* intermetallic Pd8AuBi2 (C2/m): DFT (r2SCAN) EFG tensor eigenvalue Vzz for Bi -14.4 ×10²¹ V/m², asymmetry parameter of the electric field gradient at Bi 0.60, magnitude of the Bi quadrupole coupling constant 147 MHz, highest pure quadrupole resonance frequency of bismuth 23.8 MHz
* La2Mn3CuGe4 (lanthanum manganese copper germanide) (P-4m2): DFT (r2SCAN) EFG tensor eigenvalue Vzz for La 1.12 ×10²¹ V/m², asymmetry parameter of the electric field gradient at La 0.47, magnitude of the La quadrupole coupling constant 5.58 MHz, highest pure quadrupole resonance frequency of lanthanum 1.17 MHz, EFG tensor eigenvalue Vzz for Cu 0.16 ×10²¹ V/m², asymmetry parameter of the electric field gradient at Cu 0.81
* CuScS2 (copper scandium sulfide) (C2/m): DFT (r2SCAN) EFG tensor eigenvalue Vzz for Cu 1.45 ×10²¹ V/m², asymmetry parameter of the electric field gradient at Cu 0.52, magnitude of the Cu quadrupole coupling constant 7.72 MHz, highest pure quadrupole resonance frequency of copper 4.03 MHz, EFG tensor eigenvalue Vzz for Sc 0.35 ×10²¹ V/m², asymmetry parameter of the electric field gradient at Sc 0.44
* Fr2PuCl6 (francium plutonium chloride) (P-3m1): r2SCAN+U EFG tensor eigenvalue Vzz for Fr 1.92 ×10²¹ V/m², asymmetry parameter of the electric field gradient at Fr 0.00, EFG tensor eigenvalue Vzz for Cl 5.06 ×10²¹ V/m², asymmetry parameter of the electric field gradient at Cl 0.07, magnitude of the Cl quadrupole coupling constant 9.99 MHz, highest pure quadrupole resonance frequency of chlorine 5.00 MHz
* CeGdS3 (cerium gadolinium sulfide) (Pnma): DFT (r2SCAN) EFG tensor eigenvalue Vzz for Gd -5.94 ×10²¹ V/m², asymmetry parameter of the electric field gradient at Gd 0.73, magnitude of the Gd quadrupole coupling constant 182 MHz, highest pure quadrupole resonance frequency of gadolinium 99.1 MHz
* MnPtS4 (C2/m): r2SCAN+rVV10 EFG tensor eigenvalue Vzz for Mn 1.20 ×10²¹ V/m², asymmetry parameter of the electric field gradient at Mn 0.26, magnitude of the Mn quadrupole coupling constant 9.60 MHz, highest pure quadrupole resonance frequency of manganese 2.84 MHz
* HfMoO4 (I41/amd): r2SCAN+U EFG tensor eigenvalue Vzz for Hf 2.68 ×10²¹ V/m², asymmetry parameter of the electric field gradient at Hf 0.00, magnitude of the Hf quadrupole coupling constant 219 MHz, highest pure quadrupole resonance frequency of hafnium 46.9 MHz, EFG tensor eigenvalue Vzz for Mo -1.49 ×10²¹ V/m², asymmetry parameter of the electric field gradient at Mo 0.00
* intermetallic Zn5Ga6Al (C2/m): DFT (r2SCAN) EFG tensor eigenvalue Vzz for Al -2.05 ×10²¹ V/m², asymmetry parameter of the electric field gradient at Al 0.05, magnitude of the Al quadrupole coupling constant 7.26 MHz, highest pure quadrupole resonance frequency of aluminum 2.18 MHz
* Tl6SI2Cl2 (C2/m): r2SCAN+rVV10 EFG tensor eigenvalue Vzz for S 4.62 ×10²¹ V/m², asymmetry parameter of the electric field gradient at S 0.13, magnitude of the S quadrupole coupling constant 7.76 MHz, highest pure quadrupole resonance frequency of sulfur 3.89 MHz, EFG tensor eigenvalue Vzz for I -7.91 ×10²¹ V/m², asymmetry parameter of the electric field gradient at I 0.87
* intermetallic V11W2 (R-3m): DFT (r2SCAN) EFG tensor eigenvalue Vzz for W 1.33 ×10²¹ V/m², asymmetry parameter of the electric field gradient at W 0.00
* Sn2La6CO (Fm-3m): DFT (r2SCAN) EFG tensor eigenvalue Vzz for La -23.0 ×10²¹ V/m², asymmetry parameter of the electric field gradient at La 0.00, magnitude of the La quadrupole coupling constant 115 MHz, highest pure quadrupole resonance frequency of lanthanum 24.5 MHz, EFG tensor eigenvalue Vzz for Sn 0.00 ×10²¹ V/m², EFG tensor eigenvalue Vzz for C 0.00 ×10²¹ V/m²
* intermetallic SrIrGa4 (Pmma): DFT (r2SCAN) EFG tensor eigenvalue Vzz for Sr -4.23 ×10²¹ V/m², asymmetry parameter of the electric field gradient at Sr 0.97, magnitude of the Sr quadrupole coupling constant 31.2 MHz, highest pure quadrupole resonance frequency of strontium 4.79 MHz
* intermetallic CaY5Zn4 (P4/mmm): DFT (r2SCAN) EFG tensor eigenvalue Vzz for Ca -0.97 ×10²¹ V/m², asymmetry parameter of the electric field gradient at Ca 0.00, magnitude of the Ca quadrupole coupling constant 0.954 MHz, highest pure quadrupole resonance frequency of calcium 0.204 MHz
* PuSnCl5 (P21/m): r2SCAN+rVV10 EFG tensor eigenvalue Vzz for Sn 5.53 ×10²¹ V/m², asymmetry parameter of the electric field gradient at Sn 0.91
* BaCa2RhO5 (barium calcium rhodium oxide) (Immm): DFT (r2SCAN) EFG tensor eigenvalue Vzz for Ba 11.7 ×10²¹ V/m², asymmetry parameter of the electric field gradient at Ba 0.09, magnitude of the Ba quadrupole coupling constant 66.6 MHz, highest pure quadrupole resonance frequency of barium 33.3 MHz, EFG tensor eigenvalue Vzz for Ca 1.24 ×10²¹ V/m², asymmetry parameter of the electric field gradient at Ca 0.77
* TaBaSbS6 (P312): r2SCAN+rVV10 EFG tensor eigenvalue Vzz for Ba -3.01 ×10²¹ V/m², asymmetry parameter of the electric field gradient at Ba 0.00, magnitude of the Ba quadrupole coupling constant 17.2 MHz, highest pure quadrupole resonance frequency of barium 8.59 MHz, EFG tensor eigenvalue Vzz for Ta -4.89 ×10²¹ V/m², asymmetry parameter of the electric field gradient at Ta 0.00
* CsBaVS4 (cesium barium vanadium sulfide) (Pnma): r2SCAN+rVV10 EFG tensor eigenvalue Vzz for Cs 3.95 ×10²¹ V/m², asymmetry parameter of the electric field gradient at Cs 0.07, magnitude of the Cs quadrupole coupling constant 0.328 MHz, highest pure quadrupole resonance frequency of cesium 0.070 MHz, EFG tensor eigenvalue Vzz for Ba -6.53 ×10²¹ V/m², asymmetry parameter of the electric field gradient at Ba 0.76
* NaAg2CuCl5 (Cmc21): r2SCAN+U+rVV10 EFG tensor eigenvalue Vzz for Na 0.33 ×10²¹ V/m², asymmetry parameter of the electric field gradient at Na 0.07, magnitude of the Na quadrupole coupling constant 0.824 MHz, highest pure quadrupole resonance frequency of sodium 0.412 MHz, EFG tensor eigenvalue Vzz for Cu -13.3 ×10²¹ V/m², asymmetry parameter of the electric field gradient at Cu 0.43
* intermetallic Ca4CuAu (C2/c): DFT (r2SCAN) EFG tensor eigenvalue Vzz for Cu -3.05 ×10²¹ V/m², asymmetry parameter of the electric field gradient at Cu 0.25, magnitude of the Cu quadrupole coupling constant 16.2 MHz, highest pure quadrupole resonance frequency of copper 8.19 MHz
* intermetallic ScCo2Zn10 (Cmcm): DFT (r2SCAN) EFG tensor eigenvalue Vzz for Sc 1.32 ×10²¹ V/m², asymmetry parameter of the electric field gradient at Sc 0.31, magnitude of the Sc quadrupole coupling constant 7.03 MHz, highest pure quadrupole resonance frequency of scandium 1.49 MHz, EFG tensor eigenvalue Vzz for Co 2.64 ×10²¹ V/m², asymmetry parameter of the electric field gradient at Co 0.86
* intermetallic ScTiPd4 (Cmcm): DFT (r2SCAN) EFG tensor eigenvalue Vzz for Sc 1.80 ×10²¹ V/m², asymmetry parameter of the electric field gradient at Sc 0.54, magnitude of the Sc quadrupole coupling constant 9.57 MHz, highest pure quadrupole resonance frequency of scandium 1.99 MHz, EFG tensor eigenvalue Vzz for Ti -2.33 ×10²¹ V/m², asymmetry parameter of the electric field gradient at Ti 0.57
* Nb2PSe10 (P2_12_12): r2SCAN+rVV10 EFG tensor eigenvalue Vzz for P 1.85 ×10²¹ V/m², asymmetry parameter of the electric field gradient at P 0.80
* hunchunite (PbAu2): DFT (r2SCAN) EFG tensor eigenvalue Vzz for Pb 0.00 ×10²¹ V/m²
* Y3MgN (yttrium magnesium nitride) (R-3c): DFT (r2SCAN) EFG tensor eigenvalue Vzz for N 0.06 ×10²¹ V/m², asymmetry parameter of the electric field gradient at N 0.00, magnitude of the N quadrupole coupling constant 0.027 MHz, highest pure quadrupole resonance frequency of nitrogen 0.020 MHz
* CsSCN (Pnma): r2SCAN+rVV10 EFG tensor eigenvalue Vzz for Cs -3.27 ×10²¹ V/m², asymmetry parameter of the electric field gradient at Cs 0.38, magnitude of the Cs quadrupole coupling constant 0.271 MHz, highest pure quadrupole resonance frequency of cesium 0.057 MHz, EFG tensor eigenvalue Vzz for C -3.35 ×10²¹ V/m², asymmetry parameter of the electric field gradient at C 0.00
* Ga4SnTe7 (gallium tin telluride) (Pc): r2SCAN+rVV10 EFG tensor eigenvalue Vzz for Sn -10.6 ×10²¹ V/m², asymmetry parameter of the electric field gradient at Sn 0.59
* intermetallic CaCuAgSn2 (I-4m2): DFT (r2SCAN) EFG tensor eigenvalue Vzz for Ca 0.61 ×10²¹ V/m², asymmetry parameter of the electric field gradient at Ca 0.00, magnitude of the Ca quadrupole coupling constant 0.603 MHz, highest pure quadrupole resonance frequency of calcium 0.129 MHz, EFG tensor eigenvalue Vzz for Cu -0.19 ×10²¹ V/m², asymmetry parameter of the electric field gradient at Cu 0.00
* Cs2H2TeSe (Pm): r2SCAN+rVV10 EFG tensor eigenvalue Vzz for Te 73.8 ×10²¹ V/m², asymmetry parameter of the electric field gradient at Te 0.01, EFG tensor eigenvalue Vzz for Se 45.5 ×10²¹ V/m², asymmetry parameter of the electric field gradient at Se 0.00
* Na2AgAlP2 (sodium silver aluminum phosphide) (Ibam): DFT (r2SCAN) EFG tensor eigenvalue Vzz for Na 0.48 ×10²¹ V/m², asymmetry parameter of the electric field gradient at Na 0.64, magnitude of the Na quadrupole coupling constant 1.21 MHz, highest pure quadrupole resonance frequency of sodium 0.645 MHz, EFG tensor eigenvalue Vzz for Ag 2.74 ×10²¹ V/m², asymmetry parameter of the electric field gradient at Ag 0.32
* Ba2LuB2O6Cl (P2_1/m): DFT (r2SCAN) EFG tensor eigenvalue Vzz for Lu 6.76 ×10²¹ V/m², asymmetry parameter of the electric field gradient at Lu 0.11, magnitude of the Lu quadrupole coupling constant 570 MHz, highest pure quadrupole resonance frequency of lutetium 122 MHz, EFG tensor eigenvalue Vzz for Cl -1.30 ×10²¹ V/m², asymmetry parameter of the electric field gradient at Cl 0.79
* CuYBaSeS2 (Cmcm): DFT (r2SCAN) EFG tensor eigenvalue Vzz for Cu -1.93 ×10²¹ V/m², asymmetry parameter of the electric field gradient at Cu 0.96, magnitude of the Cu quadrupole coupling constant 10.3 MHz, highest pure quadrupole resonance frequency of copper 5.87 MHz, EFG tensor eigenvalue Vzz for Se -7.72 ×10²¹ V/m², asymmetry parameter of the electric field gradient at Se 0.66
* intermetallic La2Mg4RuPt (Amm2): DFT (r2SCAN) EFG tensor eigenvalue Vzz for Ru 13.2 ×10²¹ V/m², asymmetry parameter of the electric field gradient at Ru 0.54, magnitude of the Ru quadrupole coupling constant 147 MHz, highest pure quadrupole resonance frequency of ruthenium 41.8 MHz